Calculations on an isolated pair of neutral Pd and Cs atoms (lowest electronic state found, relative to the separate atoms) with scalar-relativistic CCSD(T) (remark: not checked against measurements) yield a pair potential V(r) at r = 0.45 Å of 4670.9 eV, a pair potential V(r) at r = 0.5 Å of 3467.8 eV, a pair potential V(r) at r = 0.6 Å of 1962.4 eV, a pair potential V(r) at r = 0.9 Å of 449.9 eV, a pair potential V(r) at r = 1 Å of 283.3 eV and a pair potential V(r) at r = 1.1 Å of 177.9 eV. Calculations on hydrogen interstitial defect in a-In-W-O, In/W = 14/1 (charge -1, with H bonded to In at 1.89 Å, In at 2.17 Å, and 2.46 Å from the nearest O) with r2SCAN (remark: a learned potential made the glass; this method's wavenumbers just missed their lab check) yield a highest harmonic wavenumber of H of 1301 cm-1 and a net charge on H by Bader partitioning of -0.48 e. Calculations on bis(ethylcyclopentadienyl)ruthenium adsorbed on a full inhibitor layer of acetylacetone (enol) (bound by Hacac + OH* → C5H7O2* + H2O; 3.6 per nm²) on amorphous Al2O3 with 7.2 OH per nm² (1.11 nm² cell) with transition-state theory on rev-vdW-DF2//r2SCAN+rVV10 (remark: not checked against measurements; crowded by its periodic images; one patch of a glass that a learned potential made; the slab has a lower form; with estimated vibrations) yield an Arrhenius activation energy of molecular desorption at 250 °C of 0.55 eV, a log10 of the rate constant for non-dissociative desorption in s⁻¹ at 150 °C of 11.7 and a log10 of the rate constant for non-dissociative desorption in s⁻¹ at 250 °C of 13.0. Calculations on a surface Si atom (bonded to 3 Ni, and to F and N of the adsorbate; 0.3 Å above the adsorbate-free surface's top heavy atom) beside reacted NF3 (split into N (on Ni and Si) and 3 × F (on Si)) on NiSi(010) (clean surface, Pnma indexing, b = shortest axis) (coverage 0.89 per nm²) with r2SCAN ΔSCF on r2SCAN+rVV10 geometries (remark: its lab check passed, but had no case like this; the thin slab distorts; the surface is metastable, as it has a lower form; other products may be lower) yield a Si 2p3/2 BE (vs. EF, one-point calibration to experiment) of 100.52 eV, a Si 2p3/2 CLS relative to the substrate component of 0.95 eV, a Si 2p3/2 BE shift from the substrate line (initial-state part only) of 0.46 eV and a relaxation contribution to the Si 2p3/2 chemical shift with respect to the substrate peak of 0.49 eV. Calculations on gaseous TaCl5(NH3) with PBE0-D3(BJ) yield a d_min(Ta-Cl), central atom to ligand of 2.266 Å, a maximum centre–ligand Ta–Cl bond distance of 2.330 Å, a Ta-N bond length (central atom to ligand) of 2.319 Å, an intrinsic atomic orbital (IAO) charge of the central Ta atom of 1.32 e and a QTAIM atomic charge q(Ta) at the central atom of 2.68 e. Calculations on defect-free O site near the all-amorphous interface of Al2O3 on InGaZn4O7 (1.9 Å into the amorphous Al2O3 from interface 1, total charge +1, reaction: O-H → H on another O, sought towards the channel's middle) with HSE06 + transition-state theory with a kT/h prefactor (remark: one path at one site in one model; not checked against measurements) yield a common logarithm of the forward rate coefficient in s⁻¹, with zero-point correction, at 125 °C of -5.8 and a common logarithm of the forward rate coefficient in s⁻¹, with zero-point correction, at 400 °C of 2.1. Calculations on gaseous GeCl2(C2H4) (name: dichloro(ethylene)germanium) with PBE0-D3(BJ)//ωB97X-D3(BJ) (remark: not checked against measurements) yield an IE_v of 9.40 eV, an adiabatic ionisation potential (AIP) of 8.73 eV, an EA_v of 0.49 eV, an adiabatic electron affinity EA_ad of 1.48 eV and an E(neutral) − E(anion) at the anion's equilibrium geometry of 2.59 eV. Calculations on neutral aqueous hydrolysis of Ge(SiH3)2(OH)–SiH3 (a cluster mimicking SiGe) at the Ge–Si bond (3 further explicit waters, in pure water, an alternative to the lowest path found, direct path with no adduct) with r2SCAN-D4/SMD//B3LYP-D4 (remark: this method missed its lab check; ωB97M-V's barriers for Ge and SiGe are far above those from measured etch rates) yield a ΔG‡ at 25 °C (maximum rise in G from the reactants or any prior minimum) of 160.0 kJ mol⁻¹. Calculations on the reaction Si-H* + SiMe3(NMe2) → Si-SiMe3* + HNMe2 (SiMe3(NMe2) = (dimethylamino)trimethylsilane) on (101) face of α-cristobalite (SiO2) bearing 4.9 silicon–hydrogen bonds per square nanometer (1.63 nm² cell, gas at 10 Pa) with transition-state theory on optB88-vdW//r2SCAN+rVV10 (remark: r2SCAN+rVV10 missed its lab check on sticking probabilities; with estimated vibrations) yield a log10 of the surface reaction rate constant relative to the adsorbed state, k in s⁻¹, T = 250 °C of -8.0. Calculations on the reaction CCCHCHCHO* + O* → CCCHCCHO* + OH* on the Cu(111) surface with r2SCAN+rVV10//rev-vdW-DF2 (remark: the same calculation in rev-vdW-DF2 missed its lab check) yield an ETS − EIS, with the reactants adsorbed separately as the initial state of 0.77 eV. Calculations on ZnO (P63mc) with Ta on 2.08% of the Zn sites (8.8×10²⁰ cm⁻³) (periodic array of neutral dopants, at the undoped r2SCAN lattice, a competing form, site symmetry m) with r2SCAN (remark: not checked against measurements) yield an excess energy over the preferred structure with the dopant on a site of 3m symmetry of 0.50 eV, an avg. NN bond length at the Ta atom of 1.935 Å, a shortest Ta nearest-neighbor distance of 1.929 Å, a d_max(Ta–NN) of 1.945 Å, an off-site displacement of the tantalum atom of 0.06 Å and a total spin moment per impurity of 0.90 μB. With B2GP-PLYP-D3(BJ)//ωB97X-D3(BJ), we obtain for the gas-phase dissociation Ni(CO)3(SMe2) → Ni(CO)3 + Me2S (remark: not checked against measurements) a bond cleavage energy at 0 K of 1.33 eV.